DFT results

The Be_C defect in 4H-SiC [P6₃mc, No. 186] (quasi-cubic (k) C site, total magnetic moment 0 μB for q = +2 and 1 μB for q = +1, metastable configuration for q = +1) was studied in DD-r2SCAN + one-dimensional multiphonon theory with HSE06 coupling (remark: it has rearranged away from the named sites; one charge is never the lowest (negative U); from an extrapolated curve; other routes probably dominate; such values missed their lab check badly, and real capture can be far faster), where its electron capture cross section by direct multiphonon emission at room temperature for the defect in charge state +2 equals 1.2e-22 cm².

Within HSE06 + one-dimensional multiphonon theory, Zn on Al's site in wurtzite AlN [P63mc] (net spin 2 μB at charge +1 and 1 μB at charge 0) (remark: such values missed their lab check badly, and real capture can be far faster) is found to have a σ_p(T = 300 K) for direct multiphonon capture of a hole at a defect of charge 0 of 3.8e-17 cm², a σ_p(T = 150 K) for direct multiphonon capture of a hole at a defect of charge 0 of 4.1e-17 cm², a σ_p(T = 450 K) for direct multiphonon capture of a hole at a defect of charge 0 of 4.2e-17 cm², a direct multiphonon rate coefficient for hole capture at room temperature into the defect with initial charge q = 0 of 3.5e-10 cm³/s and an activation energy of the hole capture cross section near 300 K for charge state 0 of 0.00 eV.

Ca on Al's site in alpha-Al2O3 [R-3c] (net spin 2 μB at charge +1 and 1 μB at charge 0) was studied in DD-r2SCAN + one-dimensional multiphonon theory with HSE06 coupling (remark: from an extrapolated curve; such values missed their lab check badly, and real capture can be far faster), where its σ_p(T = 300 K) for direct multiphonon capture of a hole at a defect of charge 0 equals 1.4e-14 cm².

Within HSE06 + one-dimensional multiphonon theory, the Re_Ga defect in InGaZnO₄ [P2/m, No. 10] (no cation disorder, net spin moment per supercell 1 μB in charge state +3 and 2 μB in charge state +2) (remark: from an extrapolated curve; other routes probably dominate; the repulsion is overstated; such values missed their lab check badly, and real capture can be far faster) is found to have a σ_p(T = 300 K) for direct multiphonon capture of a hole at a defect of charge +2 of 1.4e-22 cm², a σ_p(T = 150 K) for direct multiphonon capture of a hole at a defect of charge +2 of 2.4e-24 cm², a σ_p(T = 450 K) for direct multiphonon capture of a hole at a defect of charge +2 of 9e-22 cm², a direct multiphonon rate coefficient for hole capture at room temperature into the defect with initial charge q = +2 of 1.1e-15 cm³/s and an activation energy of the hole capture cross section near 300 K for charge state +2 of 0.13 eV.

Within HSE06 + one-dimensional multiphonon theory, the As_O defect in β-Ga₂O₃ (O site, CN = 3 (Ga), d_avg = 1.91 Å, M = 0 μB (q = +1), 1 μB (q = 0), metastable at q = +1) (remark: a lower electronic state was found; one charge is never the lowest (negative U); one vibration describes it poorly; other routes probably dominate; such values missed their lab check badly, and real capture can be far faster) is found to have an electron capture cross section by direct multiphonon emission at room temperature for the defect in charge state +1 of 1.6e-18 cm², an electron capture cross section by direct multiphonon emission at 150 K for the defect in charge state +1 of 4.9e-19 cm², an electron capture cross section by direct multiphonon emission at 450 K for the defect in charge state +1 of 3e-18 cm², a direct multiphonon rate coefficient for electron capture at room temperature into the defect with initial charge q = +1 of 3.5e-11 cm³/s and an activation energy of the electron capture cross-section near 300 K, charge state +1 of 0.05 eV.

Within r2SCAN + one-dimensional multiphonon theory with HSE06 coupling, Se on Si's site next to a vacancy of Si in diamond cubic Si [Fd-3m] (net spin 1 μB at charge +1 and 2 μB at charge 0) (remark: the spin is unsure; the carrier changes its orbital on the way; from an extrapolated curve; such values missed their lab check badly, and real capture can be far faster) is found to have a σ_p(T = 300 K) for direct multiphonon capture of a hole at a defect of charge 0 of 4.3e-15 cm².

The Al_Hf defect in m-HfO₂ (spin magnetic moments of 1 and 0 μB in charge states 0 and -1, respectively) was studied in DD-r2SCAN + one-dimensional multiphonon theory with HSE06 coupling (remark: the same atoms are lower as another defect; the host also self-traps holes; from an extrapolated curve; near or past the s-wave limit, so it only shows fast capture; such values missed their lab check badly, and real capture can be far faster), where its σ_p(T = 300 K) for direct multiphonon capture of a hole at a defect of charge -1 equals 1.2e-12 cm².

Interstitial N in β-Si3N4 [P63/m] (net spin 0 μB at charge -1 and 1 μB at charge -2, in a metastable form at charge -1) was studied in HSE06 + one-dimensional multiphonon theory (remark: one charge is never the lowest (negative U); such values missed their lab check badly, and real capture can be far faster), where its electron capture cross section by direct multiphonon emission at room temperature for the defect in charge state -1 equals 4.3e-21 cm², its electron capture cross section by direct multiphonon emission at 150 K for the defect in charge state -1 equals 2.6e-22 cm², its electron capture cross section by direct multiphonon emission at 450 K for the defect in charge state -1 equals 3.1e-20 cm², its direct multiphonon rate coefficient for electron capture at room temperature into the defect with initial charge q = -1 equals 6e-14 cm³/s and its activation energy of the electron capture cross-section near 300 K, charge state -1 equals 0.12 eV.

The Hᵢ–Hᵢ center in low quartz (SiO₂) (spin magnetic moments of 1 and 0 μB in charge states -1 and -2, respectively) was studied in r2SCAN + one-dimensional multiphonon theory with HSE06 coupling (remark: one charge is never the lowest (negative U); the pair isn't bound at some charges; one vibration describes it poorly; the repulsion is overstated; depends on where the coupling is taken; such values missed their lab check badly, and real capture can be far faster), where its electron capture cross section by direct multiphonon emission at room temperature for the defect in charge state -1 equals 3e-21 cm².

Interstitial Ru in wurtzite GaN [P63mc] (net spin 1 μB at charge +1 and 0 μB at charge 0, in a metastable form at charge +1) was studied in DD-r2SCAN + one-dimensional multiphonon theory with HSE06 coupling (remark: one charge is never the lowest (negative U); the spin is unsure; other routes probably dominate; such values missed their lab check badly, and real capture can be far faster), where its electron capture cross section by direct multiphonon emission at room temperature for the defect in charge state +1 equals 5.5e-16 cm².

The Hᵢ defect in hexagonal La₂O₃ (spin magnetic moments of 0 and 1 μB in charge states +1 and 0, respectively) was studied in HISS + one-dimensional multiphonon theory with HSE06 coupling (remark: one charge is never the lowest (negative U); the carrier changes its orbital on the way; from an extrapolated curve; near or past the s-wave limit, so it only shows fast capture; such values missed their lab check badly, and real capture can be far faster), where its electron capture cross section by direct multiphonon emission at room temperature for the defect in charge state +1 equals 1.7e-14 cm².

Within r2SCAN + one-dimensional multiphonon theory with HSE06 coupling, the V_Si defect in sinoite (Si₂N₂O) (M_tot = 0 μ_B at q = 0, M_tot = 1 μ_B at q = -1, metastable state at q = -1) (remark: one charge is never the lowest (negative U); other routes probably dominate; such values missed their lab check badly, and real capture can be far faster) is found to have a σ_p(T = 300 K) for direct multiphonon capture of a hole at a defect of charge -1 of 2.5e-18 cm².

The Li_In defect in InP (spin magnetic moments of 1 and 0 μB in charge states -1 and -2, respectively) was studied in HISS + one-dimensional multiphonon theory with HSE06 coupling (remark: from an extrapolated curve; near or past the s-wave limit, so it only shows fast capture; such values missed their lab check badly, and real capture can be far faster), where its σ_p(T = 300 K) for direct multiphonon capture of a hole at a defect of charge -2 equals 2.3e-12 cm².

The Os_Zr defect in m-ZrO₂ (spin magnetic moments of 2 and 3 μB in charge states +2 and +1, respectively) was studied in HSE06 + one-dimensional multiphonon theory (remark: a lower electronic state was found; the carrier changes its orbital on the way; from an extrapolated curve; other routes probably dominate; depends on where the coupling is taken; such values missed their lab check badly, and real capture can be far faster), where its electron capture cross section by direct multiphonon emission at room temperature for the defect in charge state +2 equals 6e-23 cm², its electron capture cross section by direct multiphonon emission at 150 K for the defect in charge state +2 equals 7.8e-24 cm², its electron capture cross section by direct multiphonon emission at 450 K for the defect in charge state +2 equals 6.6e-22 cm², its direct multiphonon rate coefficient for electron capture at room temperature into the defect with initial charge q = +2 equals 4e-16 cm³/s and its activation energy of the electron capture cross-section near 300 K, charge state +2 equals 0.13 eV.

The V_Si defect in zinc-blende Si₀.₅Ge₀.₅ (alloy with ordered site occupancy, spin-only moment 3 μ_B at charge state -1, 2 μ_B at charge state -2) was studied in HISS + one-dimensional multiphonon theory with HSE06 coupling (remark: the spin is unsure; the carrier changes its orbital on the way; from an extrapolated curve; such values missed their lab check badly, and real capture can be far faster), where its electron capture cross section by direct multiphonon emission at room temperature for the defect in charge state -1 equals 1.6e-16 cm².